Simulation summary

TaWO4 (space group Cmmm), (100) surface, 10.5 Å film
functional: PBEsol
work function Φ: 4.33 eV

ZrRuN₂(112̄0) surface (space group R3̄m, #166), slab thickness = 6.6 Å
functional: PBE
work function Φ: 3.99 eV

NbZrN₂(112̄0) surface (space group P6̄m2, #187), slab thickness = 9.1 Å
functional: r²SCAN
work function Φ: 3.91 eV

Ta, film, in (110) orientation,, thickness: approx. 14 Å
functional: rSCAN
work function Φ: 4.92 eV